Computed values

When interstitial fluorine in wurtzite GaN (ground-state configuration in each charge state) is calculated with r²SCAN (remark: not checked against measurements), the transition level above valence band (+1/-1) is 0.10 eV, the pressure coefficient of the transition level's height above the valence band (+1/-1) is -11 meV/GPa and the pressure coefficient of the transition level's depth below the conduction band (+1/-1) is 46 meV/GPa.

We ran HSE06 on vacant Pt site in free-standing monolayer 1T-PtSe₂ (remark: an unsure charge correction; such values missed their lab check) and found that its transition level above valence band (-1/-2) is 2.36 eV, its transition level below conduction band (-1/-2) is -0.38 eV and its transition level relative to the vacuum level (-1/-2) is -3.77 eV.

When substitutional rhodium on the zirconium site in monoclinic ZrO₂ (ground-state configuration in each charge state) is calculated with HSE06 (remark: not checked against measurements), the transition level above valence band (-1/-3) is 4.05 eV, the pressure coefficient of the transition level's height above the valence band (-1/-3) is 23 meV/GPa and the pressure coefficient of the transition level's depth below the conduction band (-1/-3) is -27 meV/GPa.

We ran PBEsol on r²SCAN geometries on interstitially incorporated Y in amorphous SiO₂ (averaged over the lowest-energy site in each cell) (remark: not checked against measurements; a learned potential made the glass) and found that its transition level above valence band (+3/+1) is 1.85 eV and its transition level above valence band (+1/0) is 4.43 eV.

We ran HSE06 on substitutional aluminum on the silicon site in Si₂CN₄ [Aea2] (remark: a lower state may be missing; a charge may not be stable; the host's gap may be too narrow; not checked against measurements) and found that its transition level above valence band (+1/0) is 0.00 eV and its transition level below conduction band (+1/0) is 5.81 eV.

When interstitial Rh in 4H-SiC [P63mc] (net spin 2 μB at charge +1 and 1 μB at charge 0, in a metastable form at charge 0) is calculated with HSE06 (remark: the spin is unsure), the transition level above valence band (+1/0) is 1.40 eV and the transition level below conduction band (+1/0) is 1.74 eV.

When Cr substituting for Hf in free-standing monolayer 1T-HfS₂ is calculated with HSE06 (remark: a shallow level, mostly set by the cell's size; depends on the cell's size; one charge is never the lowest in HSE06 (negative U); such values missed their lab check), the transition level above valence band (0/-1) is 0.26 eV, the transition level below conduction band (0/-1) is 1.92 eV and the transition level relative to the vacuum level (0/-1) is -6.79 eV.

When substitutional silicon on the selenium site in cristobalite-like GeSe₂ [I4̄2d] is calculated with HSE06 (remark: the host's gap may be too narrow), the transition level above valence band (+2/0) is 0.60 eV, the transition level below conduction band (+2/0) is 1.88 eV, the transition level above valence band (0/-2) is 1.55 eV and the transition level below conduction band (0/-2) is 0.92 eV.

When substitutional phosphorus on the sulfur site in zinc-blende CdS [F4̄3m] is calculated with HSE06 (remark: a charge may not be stable; not checked against measurements), the transition level above valence band (+2/+1) is 0.43 eV, the transition level below conduction band (+2/+1) is 1.68 eV, the transition level above valence band (+1/0) is 0.61 eV, the transition level below conduction band (+1/0) is 1.50 eV, the transition level above valence band (0/-1) is 0.83 eV and the transition level below conduction band (0/-1) is 1.28 eV. Experiment gives CdS (P63mc) a defect level above the valence band of 120 meV (for P, acceptor, shallower of two listed levels) and a defect level above the valence band of 120 meV (for P, acceptor, shallower of two levels).

When a vacancy of Si in alpha-quartz SiO2 [P3221] (net spin 1 μB at charge -3 and 0 μB at charge -4, in a metastable form at charge -4) is calculated with HISS (remark: an unsure charge correction; this method missed its lab check), the transition level above valence band (-3/-4) is 5.83 eV and the transition level below conduction band (-3/-4) is 3.15 eV.

We ran HSE06 on r²SCAN geometries on an extra La atom in hydrogenated amorphous carbon (a-C:H) with 36% H (mean over cells' lowest sites) (remark: not checked against measurements; the glass is a bond-switching model) and found that its transition level above valence band (+1/0) is 1.44 eV.

We ran DD-RSH-CAM on substitutional phosphorus on the selenium site in zinc-blende ZnSe [F4̄3m] (remark: a lower state may be missing; this method missed its lab check) and found that its transition level above valence band (0/-1) is 0.74 eV and its transition level below conduction band (0/-1) is 2.34 eV. Measurements on ZnSe (F-43m) find a defect level above the valence band of 87 meV, or 0.087 eV (for P, acceptor, Se site, approximate) and a defect level above the valence band of 85 meV (for P, acceptor, shallower of two listed levels).

When substitutional magnesium on the boron site in Al₇BN₈ [Cm] (chemically ordered alloy) is calculated with HSE06 (remark: the host's gap may be too narrow; not checked against measurements), the transition level above valence band (0/-1) is 0.37 eV and the transition level below conduction band (0/-1) is 4.68 eV.

When interstitial molybdenum in α-Ga₂O₃ [R3̄c] is calculated with DD-RSH-CAM (remark: a lower state may be missing; less sure for a partly filled d or f shell; an unsure finite-size correction; the host's gap may be too wide; the guest may have taken a host atom's site; this method missed its lab check), the transition level above valence band (+6/+5) is 1.90 eV and the transition level below conduction band (+6/+5) is 4.00 eV.

When interstitial titanium in hexagonal InN is calculated with r²SCAN with HSE06 band edges + a hydrogenic model with r²SCAN's band mass (remark: an unsure finite-size correction; a lower state may be missing; less sure for a partly filled d or f shell; this method missed its lab check), the transition level above valence band (+1/0) is 0.67 eV and the transition level below conduction band (+1/0) is 0.01 eV.

We ran DD-r²SCAN on the carbon-vacancy pair (C(N)–V(N)) in β-Si₃N₄ [P6₃/m] (ground-state configuration in each charge state) (remark: not checked against measurements) and found that its transition level above valence band (+2/0) is 1.62 eV, its pressure coefficient of the transition level's height above the valence band (+2/0) is -25 meV/GPa and its pressure coefficient of the transition level's depth below the conduction band (+2/0) is 39 meV/GPa.